hexagonal lead zinc selenide (PbZnSe₂) (P6̄m2) was studied in DFT-LDA, where its formation enthalpy equals -0.4 eV/atom.
orthorhombic Ga₂AlP₂Sb (Imm2) was studied in PET-MAD-S 1.6 (machine-learned potential), where its formation enthalpy equals -0.4 eV/atom.
MoVN2 (Pmm2) was studied in DFT (PBEsol), where its formation enthalpy equals -1.0 eV/atom.
tetragonal scandium chromium tin carbide (ScCr₅Sn₂C₂) (I4/mmm) was studied in PET-OMat-S (machine-learned potential), where its formation enthalpy equals 0.0 eV/atom.